Calculated properties

| Crystal | Space group | System | Method | Remark | Result |
|---|---|---|---|---|---|
| hexagonal titanium tungsten germanide (TiWGe) | No. 189 | at 3 GPa | SCAN | - | average DOS within approximately ±0.2 eV of the Fermi level 0.778 states/eV per atom |
| monoclinic Al4N3F3 | No. 5 | +2% biaxial strain in the (001) plane | PET-OMAD-S+D3(BJ) (machine-learned potential) | - | strain energy 8.002 meV per atom; average in-plane stress (tensile positive) 6.433 GPa |
| Hg2CdTe3 | C2 | - | PBE | - | distance from mercury to the closest atom in its first coordination shell 2.729 Å; longest Hg bond length in the first coordination shell 2.735 Å |
| tetragonal magnesium cadmium zinc oxide (Mg2CdZnO4) | No. 99 | - | SevenNet-l3i5 (machine-learned potential) | - | minimum optical phonon frequency ω_min at the Γ point (imaginary modes negative) 83.27 cm-1 |
| trigonal WMoSe2Te2 | No. 156 | +3% biaxial strain in the (0001) plane, other dimensions held | GW (G0W0@PBE) | - | calculated electronic band gap 0.8 eV |
| rhombohedral AlB3N2P2 | No. 160 | at 9 GPa | PBE | - | harmonic average of the effective mass of holes over crystal directions 0.408 m0 |
| Mg2Zn2TeSe3 | Fmm2 | +1.5% biaxial strain in the (001) plane | PBE+D3(BJ) | - | conduction-band effective mass 0.14 m0 |
| trigonal WMoSSe3 | No. 156 | - | PBE | - | conduction-band effective mass 0.54 m0 |
| hexagonal niobium aluminum carbide (Nb3AlC2) | No. 194 | - | LDA | - | average DOS within approximately ±0.4 eV of the Fermi level 0.291 states/eV per atom |
| monoclinic YNbNiZn intermetallic | No. 6 | - | revPBE | - | average DOS within approximately ±0.2 eV of the Fermi level 1.024 states/eV per atom; average vF 1.905 10⁵ m/s |
| tetragonal Sn2GeSiO8 | No. 82 | -0.8% biaxial strain in the (110) plane | PBEsol | doubtful | harmonic average of the effective mass of holes over crystal directions 7.980 m0 |
| Zr2S3Se | P-3m1 | - | PBE+D3(BJ) | - | formation enthalpy -1.4 eV/atom |
| HfW2VSi4 | Pm | - | PET-OMat-S (machine-learned potential) | - | minimum optical phonon frequency ω_min at the Γ point (imaginary modes negative) 76.52 cm-1 |
| monoclinic HfO2 | No. 14 | -1% biaxial strain in the (001) plane | PBE | doubtful | harmonic average of the effective mass of holes over crystal directions 2.622 m0; strain energy 3.140 meV per atom |
| tantalum molybdenum selenide (TaMoSe4) | - | free-standing 2D crystal, +1.2% biaxial strain in its plane | PBE | - | vacuum work function 5.6 eV |
| hexagonal actinium iodide (AcI3) | No. 176 | - | WC | - | harmonic average of the effective mass of holes over crystal directions 0.707 m0 |
| Cs2S3 | Cmc21 | - | PBEsol | - | harmonic average of the effective mass of holes over crystal directions 3.075 m0 |
| orthorhombic lead zirconium hafnium oxide (Pb2ZrHfO6) | No. 25 | - | SevenNet-0 (machine-learned potential) | - | minimum optical phonon frequency ω_min at the Γ point (imaginary modes negative) -51.65 cm-1 |
| monoclinic Sn2STe | No. 8 | -3% uniaxial strain along [100] | HSE06 | - | calculated electronic band gap 0.0 eV |
| WAlN2 | P3m1 | - | MACE-MPA-0 (machine-learned potential) | - | elastic stiffness coefficient c44 71.83 GPa; Voigt-Reuss-Hill Poisson ratio ν_VRH 0.355; isotropic aggregate VP 6.063 km s⁻¹; speed of sound (shear waves, polycrystal) 2.874 km s⁻¹; Debye temperature from elastic wave velocities 431.0 K |
| SrIr2 | Fd-3m | - | PET-OMat-S (machine-learned potential) | - | minimum optical phonon frequency ω_min at the Γ point (imaginary modes negative) -29.28 cm-1 |
| monoclinic indium aluminum gallium arsenide (InAlGaAs3) | No. 8 | - | HSE06@PBE | - | calculated minimum vertical band gap 0.899 eV |
| TaWSe4 | - | sheet, +2% uniaxial strain in its plane, at right angles to a shortest lattice vector | PBE | - | in-plane lateral strain -0.438 % |
| orthorhombic H2SeO4 | No. 19 | -0.5% uniaxial strain along [010] | rev-vdW-DF2 | doubtful | harmonic average of the effective mass of holes over crystal directions 4.990 m0 |